low quartz (silicon dioxide), nearest-neighbor S_O–S_O pair, charge +1, spin 1/2, about C2 symmetry, nucleus: O with 2 Si at 1.60 to 1.62 Å, 3.08 Å from the atom with the most spin, mean of 2 alike; r2SCAN on HSE06 geometries; nuclear quadrupole coupling constant of ¹⁷O -5.28 MHz; net spin within the atom's Voronoi cell 0.002 electrons
the gas-phase protolysis SiCl4 + CH3SH → SiCl3SCH3 + HCl; CCSD(T)//ωB97X-D3(BJ) (remark: the same calculation in ωB97M-V missed its lab check on activation energies); activation enthalpy at 298 K relative to the separated reactants on the singlet surface 137.7 kJ/mol
reaction HCOOH* → HCO* + OH* on Ir(111) precovered with 1.9 (MeCp) per nm², supercell area of 1.61 nm²; r2SCAN+rVV10//rev-vdW-DF2 (remark: the same calculation in rev-vdW-DF2 missed its lab check on clean surfaces' barriers); ETS − EIS, with the adsorbed reactant as initial state 0.22 eV; Ea,rev (from separately adsorbed products) 0.33 eV
Si(100)-(2×1), with one H on each dimer atom, etch step F2(g) → 2 F (together on a further Si), with the surface's Si-Si and Si-H parted, and Si-H formed (the first reaction of F2 near the Si-Si dimer bond of (*Si)2(*SiH)SiF), 1.18 nm² cell; transition-state theory on rev-vdW-DF2//r2SCAN+rVV10 (remark: r2SCAN+rVV10 missed its lab check on barriers; another bond may react more easily; the saddle may be that of another motion); log10 of the rate per vacant site in s⁻¹ for barrier crossing from the gas phase, 1 Torr and 250 °C 4.6; log10 of the rate per vacant site in s⁻¹ for barrier crossing from the gas phase, 1 Torr and 600 °C 4.4
amorphous In-Ga-Zn oxide (In:Ga:Zn = 1:3:6), O atom (of a hydroxyl; neighbours Zn at 1.96 Å (which has 3 O), In at 2.12 Å (6 O); H at 0.984 Å; 0.98 Å from the defect) at interstitial H (charge -1; as a hydroxyl; nearest metals Zn at 2.3 Å, Zn at 2.3 Å, Zn at 2.6 Å, Zn at 2.7 Å and In at 2.8 Å); r²SCAN (remark: such values missed their lab check; a learned potential made the glass; metals trap two of the electrons, and in HSE06 such forms are almost never as stable as charge +1; the sign means little, as η is near 1); C_Q(¹⁷O) 5.28 MHz; quadrupolar asymmetry parameter ηQ 0.86
the gas-phase dissociative ionization e⁻ + HfI(NMe2)3 → HfI(NMe2)2 + NMe2⁺ (rearranged) + 2 e⁻; PBE0-D3(BJ)//ωB97X-D3(BJ) (remark: not checked against measurements); thermodynamic energy threshold E_thr at 0 K 10.01 eV
CuAu-I GaAlAs₂, Pd_Al center, alloy with ordered site occupancies; r²SCAN (remark: this charge state isn't settled); Q_Bader(Pd), q = +2 -0.05 e; Q_Bader(Pd), q = +1 -0.07 e; Q_Bader(Pd), q = 0 -0.05 e; Q_Bader(Pd), q = -1 -0.10 e
tetragonal TiTaN₂ (I4₁/amd, no. 141), F bound to the N vacancy; PBEsol on rescaled r2SCAN geometries (remark: not checked against measurements; the real crystal is probably full of vacancies, unlike this ideal one); log10 of the vacancy concentration per host atom required to trap 50% of the F at 100 °C -62.0; log10 of the vacancy concentration per host atom required to trap 50% of the F at 400 °C -34.5; log10 of the vacancy concentration per host atom required to trap 50% of the F at 800 °C -21.8
rutile germanium oxide (P4₂/mnm, no. 136), migration of the Sn interstitial, path: the lowest for long-range travel along one line, charge +4; GGA-PBEsol (remark: not checked against measurements); lowest principal value of the elastic dipole difference, saddle point minus orientation-averaged ground state (positive = expansive) -9.7 eV; middle principal value of the elastic dipole difference between the transition state and the orientational average of the ground state, positive for expansion -6.0 eV; largest principal value of the saddle-point elastic dipole tensor relative to the orientationally averaged ground-state dipole tensor (positive for lattice expansion) 11.2 eV
an O vacancy near the interface of SiO2 on 4H-SiC(11-20), 1.2 Å into the amorphous SiO2 from interface 1, total charge 0, reaction: Si-Si + H2 → Si-H + H-Si; r2SCAN+rVV10 (remark: one path at one site in one model; not checked against measurements); forward reaction barrier 1.55 eV; reverse activation energy 2.22 eV; ΔE = E_final − E_initial -0.67 eV
gaseous TeO, name: tellurium monoxide; binary-encounter-Bethe (BEB) theory on G0W0 levels//ωB97X-D3(BJ) (remark: not checked against measurements); incident electron energy at maximum ionization cross section 68 eV
InGaZnO₄ quenched into the amorphous state at 270 K ps⁻¹, O atom (neighbours Zn at 1.99 Å (which has 3 O), Ga at 1.99 Å (5 O), Ga at 2.05 Å (5 O), In at 2.20 Å (6 O); 2.74 Å from the defect) at an O vacancy (charge 0; the missing O was bonded to 1 Ga and 2 Zn; nearest metals Ga at 1.5 Å, Zn at 1.7 Å, Zn at 1.9 Å, Ga at 2.7 Å and Ga at 2.7 Å), broadening of 1 eV, energy axis shifted so the ZnO peak matches experiment; LAK with a full core hole on r2SCAN geometries (remark: not checked against measurements; a learned potential made the glass; includes a lasting rearrangement of the glass); O K-edge XAS peak cross-section (1st of 4 peaks) 1.48 Mb; maximum cross-section σ_max of O K-edge absorption peak 2 of 4 0.65 Mb; photoabsorption cross-section σ at the 3rd of 4 O K-edge peaks 0.47 Mb; absolute height of the 4th of 4 oxygen K-edge XAS peaks 0.31 Mb
Si₂H₆ adsorbed on the O-precovered (12.9 nm⁻²), Si-terminated (112) surface of tetragonal WSi₂, supercell area of 1.24 nm²; rev-vdW-DF2 (remark: this method missed its lab check on clean surfaces; the surface itself rearranges; may include a further rebuilding of the surface); energy of adsorption (negative = exothermic) -0.61 eV
a-InZnO (In:Zn = 1:5), Zn atom (bonded to 5 O; to 4 O without the defect; 3.94 Å from the defect) at interstitial H (charge -1; as a hydroxyl; nearest metals Zn at 2.3 Å, Zn at 2.3 Å, Zn at 2.6 Å, In at 2.6 Å and In at 2.6 Å); r²SCAN (remark: not checked against measurements; a learned potential made the glass; metals trap two of the electrons, and in HSE06 such forms are almost never as stable as charge +1; without the cell's charged background, about 0.2 eV higher per unit of positive charge; with the core hole its sign may differ); initial-state Zn 1s core-level shift (CLS) from the mean Zn binding energy in the defect-free film -0.21 eV; initial-state Zn 1s core-level shift (CLS) from the same atom's binding energy in the pristine structure -0.35 eV
cubic Ga₇AlAs₈ (F-43m, no. 216), B_Al center, alloy with ordered site occupancies; r2SCAN with HSE06 band edges; only stable charge state 0.00 e
zinc-blende SiGe (F-43m), Pd on Si's site, an ordered alloy, charge -1, spin 1/2, about C1 symmetry, nucleus: Ge with 3 Si at 2.38 to 2.41 Å and 1 Pd at 2.42 Å, 2.42 Å from the atom with the most spin; PBEsol on HSE06 geometries (remark: not the lowest state that a search found; the ground state is unsure; sensitive to the k-mesh; rough, as it's sensitive to the k-mesh; the isotropic part lacks core polarization); isotropic ⁷³Ge hyperfine constant -33.8 MHz; anisotropic ⁷³Ge hyperfine coupling constant b (A∥ = a + 2b) -4.66 MHz